With optB88-vdW//r²SCAN+rVV10, we obtain for the reaction Hf(NO3)4 → Hf(NO3)3* + NO3* (with one of the surface's OH pulled off it and onto the Hf) on amorphous Ta2O5 with 4.7 OH per nm² (1.27 nm² cell) (remark: r2SCAN+rVV10 missed its lab check on barriers; one patch of a glass that a learned potential made; the slab has a lower form) a transition-state energy relative to the adsorbed state of 1.37 eV and a transition-state energy referenced to the reactants at infinite separation of -1.06 eV.
Calculations on Fe interstitial impurity inside a free-standing octahedral (1T) SnS2 monolayer with r²SCAN+rVV10 (remark: the same atoms are lower as another defect; not checked against measurements) yield a formation energy of the neutral defect relative to bulk bcc Fe of 1.68 eV.
Calculations on the reaction HF(g) → HF(surface, split or whole) on initially clean GaN(10-10) with 9.1 adsorbed HF molecules per nm² (periodic surface cell, 0.99 nm² in area) with rev-vdW-DF2//r²SCAN+rVV10 (remark: not checked against measurements; a rebuilt layer, which a real surface needn't reach) yield a mean reaction energy between zero coverage and this coverage of -1.94 eV and an incremental reaction energy, averaged from 6.1 per nm² up to this coverage of -0.67 eV.
Calculations on the 24 Zn atoms in a-InGaZnO4 (cooling rate 270 K/ps) (non-defective cell, melt-quench realization 7) with r²SCAN (remark: such values missed their lab check; a learned potential made the glass) yield a mean absolute ⁶⁷Zn quadrupolar coupling constant C_Q over all sites of 19.1 MHz, a mean absolute ⁶⁷Zn C_Q of the 15 ZnO4 sites of 21.3 MHz and a mean absolute ⁶⁷Zn C_Q of the 7 ZnO5 sites of 14.0 MHz.
With r²SCAN, we obtain for cubic iridium (Ir) (Fm-3m, no. 225) (under uniaxial tension along [111], all other stress components relaxed) a true axial stress σ_t under 1% tensile strain of 6.45 GPa, a true axial stress σ_t under 2.5% tensile strain of 15.2 GPa, a true axial stress σ_t under 5% tensile strain of 27.5 GPa and a true axial stress σ_t under 7.5% tensile strain of 37.3 GPa.
With r²SCAN+rVV10, we obtain for a surface Ru atom (bonded to 9 Ru, and to Cl of the adsorbate; 1.2 Å below the adsorbate-free surface's top heavy atom) beside intact adsorbed SiCl4 on Ru(0001)-p(2×2)-O (θ = 1/4, hcp sites) (adsorbed at an areal density of 0.99/nm²) (remark: at best metastable, as a reacted form is lower) a d_min(Ru–Ru) of 2.58 Å, a maximum Ru–Ru bond length of 2.72 Å and a length of the Ru-Cl bond to the adsorbed species of 2.61 Å.
With r²SCAN+rVV10, we obtain for an adatom of H on the Se face on free-standing monolayer WSSe (Janus 2H) a preferred charge state when the Fermi level lies at the middle of the band gap of 0.00 e.
Calculations on the elementary step SiF2N(CH3)2* + * → SiFN(CH3)2* + F* on TaSi2(10-12) with Si termination with optB88-vdW//rev-vdW-DF2 (remark: not checked against measurements) yield a ΔE_r (each adsorbed species calculated separately) of 0.64 eV.
Calculations on the band of the umbrella of CH3 bonded to N (mixed with the antisymmetric deformation of CH3 bonded to Si; 2 modes per cell) at the reacting site after the step O-H* + SiMe2(NMe2)2 → O-SiMe2(NMe2)* + HNMe2 on α-cristobalite SiO2(101) with 4.9 single silanols per nm² (1.6 nm² cell) with r²SCAN+rVV10 (remark: such values missed their lab check in r2SCAN+rVV10; the product may have lower forms) yield a lowest harmonic frequency in the band of 1432 cm⁻¹ and a highest harmonic frequency in the band of 1462 cm⁻¹.
Calculations on the reaction BH3 → BH2* + H* (dissociative adsorption) on bare Mo(110) (1.12 nm² cell) with transition-state theory on r²SCAN+rVV10 (remark: this method missed its lab check on barriers) yield a log10 of the rate constant in s⁻¹ from the adsorbed state at 100 °C of 9.6, a log10 of the rate constant in s⁻¹ from the adsorbed state at 200 °C of 10.5, a log10 of the rate constant in s⁻¹ from the adsorbed state at 300 °C of 11.1 and a log10 of the rate constant in s⁻¹ from the adsorbed state at 400 °C of 11.5.
Calculations on Al0.67Sc0.33N in the flat-layer P6_3/mmc-type hexagonal structure (planarity imposed), 12.5% of cation sites occupied by Lu (no applied stress, one SQS realization with cell contents Al26Sc16Lu6N48) with HSE06 on r²SCAN+rVV10 geometries (remark: not checked against measurements) yield a valence band edge relative to the wurtzite VBM, with levels aligned at the anions of 1.23 eV and an E_CBM − E_CBM(wurtzite), aligned at the anions of -0.77 eV.
With r²SCAN, we obtain for a free-standing [100] nanowire (d = 1.84 nm) of cubic rhodium aluminide (RhAl) (Pm-3m, no. 221) (60-atom Al30Rh30 repeat unit) an average bond length change upon relaxation from the ideal cut of -0.5 % and a largest center-to-center distance between atoms across the nanowire of 17.7 Å.
Calculations on an O atom (bonded to 1 In, 1 Ga and 1 Zn; 3.95 Å from the defect) at interstitial H (charge -1; as H on metal; nearest metals Zn at 1.6 Å, Ga at 1.8 Å, In at 3.0 Å, In at 3.2 Å and Zn at 3.3 Å) in amorphous oxide with a metal composition of In:Ga:Zn = 2:1:1 with HSE06 on r²SCAN geometries (remark: such values missed their lab check; a learned potential made the glass; usually not the lowest form at this charge; the sign means little, as η is near 1) yield an electric quadrupole coupling constant C_Q of the O-17 nucleus of -5.26 MHz.
With rev-vdW-DF2, we obtain for the band of the Ge-H stretch of GeH bonded to Ge and two Si (one mode per cell) at the reacting site before the step Cl* + H* → HCl(g) (at two bonded surface atoms (Ge-Cl and Ge-H)) on H/Si(110) (H-capped everywhere but the reacting site) (computational cell 1.3 nm² in area) an average length of the stretching bonds of 1.552 Å.
With r²SCAN + Kubo-Greenwood on PBEsol geometries, we obtain for randomly placed interstitial N atoms in Ti (P63/mmc) (6.2 per 100 lattice sites, atoms at rest, averaged over directions) (remark: not checked against measurements; the extrapolation to zero broadening is over 20% unsure) a residual resistivity ρ_0 of 63.2 micro-ohm cm and a residual resistivity per unit defect concentration of 10 μΩ cm per % of sites.
Calculations on interstitial C in the subsurface of Si-terminated C54-TiSi2(111) (axes a < b < c, 1.5 C atoms/nm², most stable site 2.15 to 4.3 Å deep) with r²SCAN+rVV10 on rescaled rev-vdW-DF2 geometries (remark: the same calculation in rev-vdW-DF2 missed its lab check on pure metals; the clean surface is partly reconstructed; reference state: a host atom moved far off its site) yield a ΔE vs. C(ads) of 1.38 eV.